When a Zn atom (bonded to 4 O at 1.89 to 2.12 Å) in amorphous InGaZnO4 (defect-free, quenched sample 4) is calculated with HSE06 on r2SCAN geometries (remark: such values missed their lab check; a learned potential made the glass), the ⁶⁷Zn C_Q is -31.9 MHz.